{"formula": "diffusion of the interstitial C along the coincidence interface of tetragonal WSi2(110) with Si-terminated 3C-SiC(111)", "case": "4:9 heterointerface supercell, azimuthal angle 0.2°, misfit strain of -1.7% and -2.5% accommodated in SiC", "xc": "DFT-r2SCAN", "remark": "this method missed its lab check; an idealized interface", "ΔEm ([-111]) [eV]": 2.31, "migration activation energy in-plane, at right angles to [-111] [eV]": 2.31, "lowest-direction migration energy relative to bulk [eV]": 1.42, "migration barrier in the easiest direction minus the bulk's, plus the segregation energy [eV]": -3.20}
{"formula": "SF6/fluorinated rutile-SnO2(110) (F_t 4.7 nm⁻², F_br 4.7 nm⁻²)", "case": "undissociated, 0.78 molecules/nm²", "xc": "r2SCAN+rVV10", "surface deformation energy [eV]": 0.00, "E_def(adsorbate) [eV]": 0.00, "adsorbate-surface interaction energy relative to the deformed fragments [eV]": -0.31, "E_ads,nl (nonlocal dispersion part of the adsorption energy) [eV]": -0.23}
{"formula": "4H-SiC", "case": "sodium replacing carbon (Na_C), 4H, Na on the C(h) site, off-center (interstitial–vacancy-like), q = +2, 1 unpaired electron, no free-carrier scattering, direction-averaged", "xc": "PBEsol (partly with r2SCAN force constants) + T-matrix and Boltzmann transport", "remark": "the same calculation in r2SCAN missed its lab check on dopants that give free carriers; the defect's scattering is probably a little low; leaves out scattering by the defect's spin or reorientation; may not be converged in the phonon mesh; rough, as it's largely extrapolated to long waves; from a small supercell, whose images affect the defect strongly; rough, as a distortion around the defect is nearly unstable; sensitive to a small gap between the defect's levels", "lattice thermal conductivity at 300 K for a defect concentration of 1 × 10²¹ cm⁻³ [W/(m K)]": 45.2}
{"formula": "a-SiO2 (4.1 OH/nm²)", "case": "band of the Hf-O stretch of OH bonded to Hf (one mode per cell) at the reacting site after the step (O)2Hf(NEtMe)2* + H2O → (O)2Hf(NEtMe)(OH)* + HNEtMe (earlier: Hf(NEtMe)4 binds at O-H and loses NEtMe as HNEtMe, then the grafted group loses NEtMe as HNEtMe to another O-H), supercell cross-section 1.5 nm²", "xc": "r2SCAN+rVV10", "remark": "such values missed their lab check in r2SCAN+rVV10; one small patch, and a learned potential made the glass; the product may have lower forms; less sure, as it couples to atoms that were held", "harmonic vibrational wavenumber ν̃ [cm^-1]": 690, "harmonic wavenumber after deuteration (H → D) [cm^-1]": 664}
{"formula": "wurtzite AlN", "sg": "P63mc", "case": "S on N's site next to a vacancy of N, charge -1, spin 1/2, about C1 symmetry, nucleus: N with 4 Al at 1.86 to 1.97 Å, 4.7 Å from the atom with the most spin", "xc": "DFT-HSE06", "integrated p spin density inside the atomic PAW sphere [electrons]": 0.021}
{"formula": "thermal ALD of Ir on Ir(100) from Ir(C2H4)2(acac), then H2", "case": "doses: 10 Pa for 2 s then 100 Pa for 10 s, with 5 s purges, acac: acetylacetonate", "xc": "a mean-field microkinetic model on rev-vdW-DF2 (worse than guessing on published processes)", "remark": "this model missed its lab check; depends on steps whose barriers are unknown; the precursor already loosens a ligand as it lands; the model has no sink for the precursor's carbon, so any that stays limits growth; no growth of Ir, with solid C favoured; that may be false, as this functional puts deposition too far uphill", "net GPC (Ir, 100 °C) [atoms/nm²]": 0.018}
{"formula": "the first transition state in the aqueous cleavage of the Si-O bond of Si(OH)2F-OSi(OH)3 (a cluster model of SiO2) by water", "case": "no further explicit waters, etchant at 1 mol/L, associative path; at this point: Si-O forms", "xc": "B3LYP-D4/C-PCM", "internuclear distance of the scissile Si–O bond to the leaving group [angstrom]": 1.631, "imaginary frequency magnitude [cm^-1]": 150, "internuclear distance of the nascent Si–O bond [angstrom]": 2.265, "angle between the forming bond and the leaving-group bond [°]": 85}
{"formula": "clean Mo(110) surface", "case": "band of the symmetric Mo-C stretch of C bonded to three Mo, O and Ru (mixed with the antisymmetric Ru-C stretch of C bonded to three Mo, O and Ru; the lower in wavenumber of 2 such; one mode per cell) at the reacting site after the step Ru(dmbd)(CO)3 → Ru(dmbd)(CO)2* + CO* (dmbd = 2,3-dimethylbutadiene), supercell cross-section 1.1 nm²", "xc": "r2SCAN+rVV10", "remark": "the product may have lower forms", "bond length averaged over the stretching bonds [angstrom]": 2.216, "Cartesian interatomic force constant along the bond [eV/Å²]": 5.7, "band composition (share of the assigned motion) [%]": 41}
{"formula": "vacant O site near the junction of HfO2 with the (001) surface of Ge", "case": "2.4 Å into the amorphous HfO2 from interface 1, the upper (001) face of Ge against HfO2, at a site bonded to 3 Hf, Fermi level at the VBM of Ge, against O2 molecules", "xc": "DFT-r2SCAN", "remark": "one site in one model; a lower structure may be missing; not checked against measurements", "ΔEf, charge state +2 [eV]": 2.89}
{"formula": "one Ga atom on free-standing monolayer 1H-WS2 with O in place of one S of the upper face", "xc": "RPBE on r2SCAN+rVV10 geometries", "remark": "the same calculation in r2SCAN+rVV10 missed its lab check", "Eb at the lowest-energy site, relative to the free atom (positive = bound) [eV]": 0.51, "ETS (through-sheet penetration, free atom = 0) [eV]": 5.35, "energy of the lowest-energy site referenced to the adatom on the pristine sheet [eV]": -0.21, "saddle-point energy for permeation through the sheet, relative to an adatom on the pristine sheet [eV]": 5.65}
{"formula": "bare MgO(100)", "case": "C atom (in a molecule with no bond to the surface; bonded to 3 H and Si; one of 6 alike) of intact adsorbed SiMe3(NHSiMe3), coverage 0.71 per nm²", "xc": "PBEsol ΔSCF on r2SCAN+rVV10 geometries", "remark": "its lab check passed, but had no case like this", "C 1s binding energy (referenced to the vacuum level of the adsorbate-free surface, calibrated to one measured line) [eV]": 288.81}
{"formula": "GaN", "case": "sulfur replacing nitrogen adjacent to a gallium vacancy (S_N–V_Ga), charge -1, spin 1/2, about C1 symmetry, nucleus: Ga with 4 N at 1.93 to 1.96 Å, 1.93 Å from the atom with the most spin", "xc": "DD-PBE0 on HSE06 geometries", "e²qQ/h for ⁶⁹Ga [MHz]": 14.2, "integrated spin magnetization in the atom's Voronoi volume [electrons]": -0.004}
{"formula": "amorphous indium-gallium oxide (1:2 In:Ga)", "case": "In atom (neighbours O at 2.10, 2.10, 2.20, 2.21, 2.26 and 2.34 Å; nearest metal Ga at 3.08 Å; 4.64 Å from the defect) at an O vacancy holding one H (charge 0; as H on metal; the missing O was bonded to 1 In and 2 Ga; nearest metals Ga at 1.7 Å, In at 2.1 Å, Ga at 2.4 Å, In at 3.0 Å and Ga at 3.6 Å)", "xc": "HSE06 on r2SCAN geometries", "remark": "a learned potential made the glass; it may ionize in a larger cell; this form is never the stable one in HSE06", "site-projected s spin magnetisation (PAW sphere) [electrons]": 0.003, "p component of the local spin magnetization in the PAW sphere [electrons]": 0.002, "on-site d spin population (PAW sphere) [electrons]": 0.001}
{"formula": "gaseous ZnMe(CH2Ph)", "case": "name: (benzyl)(methyl)zinc", "xc": "G0W0@ωB97X-D3(BJ)//ωB97X-D3(BJ)", "remark": "not checked against measurements", "binding energy of the occupied level numbered 14 from the HOMO, degenerate sets counted once [eV]": 16.4, "binding energy of the occupied level numbered 15 from the HOMO, degenerate sets counted once [eV]": 16.6, "binding energy of the occupied level numbered 16 from the HOMO, degenerate sets counted once [eV]": 16.7, "binding energy of the occupied level numbered 17 from the HOMO, degenerate sets counted once [eV]": 16.9, "binding energy of the occupied level numbered 18 from the HOMO, degenerate sets counted once [eV]": 18.8, "binding energy of the occupied level numbered 19 from the HOMO, degenerate sets counted once [eV]": 19.5}
{"formula": "gas-phase dissociative ionization e⁻ + Sb(NMe2)3 → Sb(NMe2)2 + NMe2⁺ (rearranged) + 2 e⁻", "xc": "r2SCAN-D4//ωB97X-D3(BJ)", "remark": "not checked against measurements", "thermodynamic threshold energy at 0 K [eV]": 8.06}
{"formula": "free-standing (101) slab of tetragonal (P42/nmc) ZrO2 with 6 cation layers", "case": "3.6 × 3.6 × 5.2 Å cell setting, adsorbate-free, 2 Zr-site In dopant(s) and 1 vacant O site(s) per 45 Å² cell, dopants at mid-thickness", "xc": "r2SCAN+rVV10", "remark": "not checked against measurements; the doped film is only metastable", "site-averaged indium effective coordination number": 6.1, "average In–ligand distance in the first coordination shell [angstrom]": 2.213, "avg. In partial charge (Bader) [e]": 2.00, "shortest interatomic distance d(In–In) [angstrom]": 3.63, "smallest separation between indium and a vacant oxygen site [angstrom]": 4.15, "bond-vector change averaged over bonds far from the dopants [angstrom]": 0.15}
{"formula": "BeTe", "sg": "F-43m", "case": "(111) surface, 19.6 Å slab, with a stepped cut in a cell of 8.01 × 8.01 Å at 60°, on one of the slab's two faces, for the Te atom 0.62 Å below the outermost atom", "xc": "DFT-r2SCAN", "remark": "may depend on the slab's thickness", "Bader charge [e]": -1.51, "nearest Te–Be separation [angstrom]": 2.387}
{"formula": "amorphous indium-zinc oxide (1:1 In:Zn)", "case": "O atom (neighbours In at 2.01 Å (which has 4 O), In at 2.07 Å (6 O), In at 2.10 Å (6 O)), pristine structure from quench run 7", "xc": "r2SCAN ΔSCF", "remark": "not checked against measurements; a learned potential made the glass", "O 1s core-level binding energy shift relative to the O average in the defect-free film [eV]": 0.04}
{"formula": "HfSSe on HfS2 with the Se plane at the interface (Se-Hf-S upward), midway between AbC AcB and AbC BaC stacking", "case": "anion positions in capital letters, lowest plane first, strained to remove the lattice mismatch", "xc": "HSE06-D3(BJ) on r2SCAN+rVV10 geometries", "remark": "not checked against measurements", "ΔV (top vacuum − bottom vacuum) [mV]": 21.3}
{"formula": "H3O⁺-assisted cleavage of the Si–N bond of SiF3-NHSiF3 (a Si3N4 model cluster) by HF in water", "case": "explicit solvation by 3 extra waters, 1 molar etchant in preassociated form, associative channel", "xc": "ωB97M-V/SMD//B3LYP-D4", "remark": "this method missed its lab check; rough, as its top isn't a saddle; ωB97M-V's Si-N barriers are far below those from measured etch rates", "gas-phase electronic contribution to the activation free energy at 25 °C [kJ mol⁻¹]": -9.7, "implicit solvation term in ΔG‡ (25 °C) [kJ mol⁻¹]": -21.2, "ΔZPVE term in ΔG‡ (25 °C) [kJ mol⁻¹]": 9.3, "thermal enthalpy correction to ΔG‡ (excluding ZPE) at 25 °C [kJ mol⁻¹]": 4.8, "entropic contribution (−TΔS‡) to the Gibbs free energy of activation at 25 °C [kJ mol⁻¹]": 45.5}
{"formula": "orthorhombic (Pca2_1) Hf0.5Zr0.5O2(001) ferroelectric capacitor with Mo(110) electrodes at zero bias", "case": "8 cation planes thick, ordered alloy, bcc Mo strained to fit the film, abrupt single-domain model, polarization counted from cubic fluorite, with Sc in place of all the outermost cations and 1/2 O removed for each outermost cation at its top interface, at the top electrode", "xc": "PBEsol with a finer k-mesh on r2SCAN+rVV10 geometries", "remark": "the same calculation in r2SCAN+rVV10 missed its lab check; includes any change in the interface's bonding", "electron barrier change ΔΦn upon polarization switching (away from the electrode minus toward it) [eV]": 1.61}
{"formula": "(100) surface of Si0.5Ge0.5, reconstructed p(2×2) with buckled dimers and initially bare, after adsorbing 9.8 O per square nanometre", "case": "1.23 nm^2 surface supercell", "xc": "r2SCAN+rVV10", "remark": "a rebuilt layer, which a real surface needn't reach; from a provisional projection; one random arrangement of the alloy", "average O–Si ICOHP of added O bonded to 2 Si [eV]": -8.57, "average covalent bond order ICOBI between O and Si for newly added O bonded to 2 Si": 0.76}
{"formula": "hexagonal La2O3", "sg": "P-3m1", "case": "Al on La's site next to N on O's site, charge 0, spin 1/2, on the O site with 6 La at a mean 2.73 Å, about Cs symmetry, nucleus: O with 4 La at 2.34 to 2.41 Å, 3.0 Å from the atom with the most spin, mean of 2 alike", "xc": "PBEsol on HSE06 geometries", "remark": "this charge is never the stable one", "Fermi contact hyperfine coupling a_iso of ¹⁷O [MHz]": 0.01, "uniaxial hyperfine constant b of the oxygen-17 nucleus (A∥ = a + 2b) [MHz]": -1.15, "¹⁷O quadrupolar coupling constant CQ [MHz]": 0.31, "integrated spin magnetization in the atom's Voronoi volume [electrons]": 0.006}
{"formula": "alpha-Al2O3", "sg": "R-3c", "case": "sodium replacing aluminum (Na_Al), spin-polarized, total moment 2 μB at charge state +2 and 3 μB at charge state +1, not the lowest-energy structure but a metastable one at charge state +1", "xc": "HISS", "remark": "the spin is unsure; a lower electronic state was found; such values missed their lab check", "vertical optical emission energy, conduction band to defect, charge +2 before capture [eV]": 2.99, "vertical valence-band-to-defect transition energy, initial charge +2 [eV]": 6.45}
{"formula": "Zr2Al2O7 in non-crystalline form", "case": "reaction Al-O + H2 → Al-H + H-O of one molecule with one Al-O bond, for one 1.86 Å Al–O bond chosen for a low-energy transition state, attacked Al bonded to 5 O, leaving O bonded to 2 Al and 2 Zr at 90°, 132° and 140° to that bond", "xc": "r2SCAN+rVV10", "remark": "this method missed its lab check on reaction energies; a learned potential made the glass; other bonds change too; the search is unsure in glasses with a metal", "ΔG of reaction at 25 °C, 1 bar per gas [eV]": 1.34, "ΔG of reaction at 400 °C, 1 bar per gas [eV]": 1.87, "ΔG of reaction at 900 °C, 1 bar per gas [eV]": 2.59}
{"formula": "Si(111), with one F on each top Si atom", "case": "Cl atom (in Cl3Zr; bonded to Zr; one of 3 alike) of reacted ZrCl4 (split into Cl3FZr (with F from the slab, on F) and Cl (on Si)), coverage 0.87 per nm²", "xc": "r2SCAN ΔSCF on r2SCAN+rVV10 geometries", "remark": "its lab check passed, but had no case like this; an idealized termination; other products may be lower", "Cl 2p3/2 binding energy (referenced to the vacuum level of the adsorbate-free surface, calibrated to one measured line) [eV]": 205.04}
{"formula": "gas-phase ion-pair formation e⁻ + PdCp(NH2) → PdCp⁺ + NH2⁻ + e⁻", "xc": "CCSD(T)//ωB97X-D3(BJ)", "remark": "not checked against measurements; some of this molecule's thresholds have a large triples correction", "thermodynamic threshold energy at 0 K [eV]": 8.70}
{"formula": "V_GaH_2 complex near the Al2SiO5/GaN(0001) interface", "case": "interface 1 (Al2SiO5 on Ga-polar GaN(0001)), 3.5 Å into the GaN", "xc": "DFT-r2SCAN", "remark": "one site in one model; not checked against measurements", "binding energy (positive if bound) relative to 2 separate atoms of interstitial H 5.1 Å into the GaN (Fermi level at the CBM of GaN) [eV]": 7.44}
{"formula": "monoclinic HfO2", "case": "carbon replacing oxygen adjacent to indium replacing hafnium (C_O–In_Hf), q = 0, S = 1/2, 3-fold coordinated O site with a mean Hf–O distance of 2.08 Å, approximate C1 symmetry", "xc": "PBEsol on HSE06 geometries", "total carbon spin population [electrons]": 0.70, "total hafnium spin population [electrons]": 0.08, "total indium spin population [electrons]": 0.00, "total oxygen spin population [electrons]": 0.22}
{"formula": "O interstitial near the interface of SiO2 and Si0.5Ge0.5(001) strained to Si", "case": "3.7 Å deep in a-SiO2 from interface 2, 1 O + 1 Si bonded in charge state 0, 2 Si bonded in charge state -2", "xc": "DFT-HSE06", "remark": "one site in one model; shallow levels aren't counted; its depth differs with its charge", "charge state stable throughout the band gap of Si0.5Ge0.5 [e]": -2}
{"formula": "HfZrO4", "sg": "Pc", "case": "F on O's site next to F on O's site, polar orthorhombic phase, Hf and Zr in alternate (001) planes, charge +1, spin 1/2, on the O site with 1 Hf and 2 Zr at a mean 2.11 Å and the O site with 2 Hf and 1 Zr at a mean 2.11 Å, about C1 symmetry, nucleus: O with 2 Hf at 2.02 to 2.15 Å and 1 Zr at 2.14 Å, 3.52 Å from the atom with the most spin", "xc": "r2SCAN on HSE06 geometries", "remark": "this charge is never the stable one", "¹⁷O quadrupolar coupling constant CQ [MHz]": 1.62, "integrated spin magnetization in the atom's Voronoi volume [electrons]": 0.040}
{"formula": "H-covered Ge(001)-2×1", "case": "neutral S atom on Ge's site, 1.28 nm² cell", "xc": "RPBE//r2SCAN+rVV10", "remark": "r2SCAN+rVV10 missed its lab check", "segregation energy from layer 9 to layer 2, negative if favorable [eV]": -0.38, "segregation energy from layer 9 to layer 4 (between dimer rows), negative if favorable [eV]": -0.18, "segregation energy to the 4th atomic layer from the 9th, under a dimer row (negative = energetically favored) [eV]": 0.11, "E_seg(9→6), negative = favourable [eV]": 0.02, "E_seg (layer 9 → layer 1), with that site's H released as ½ H2(g), negative if favorable [eV]": -1.28}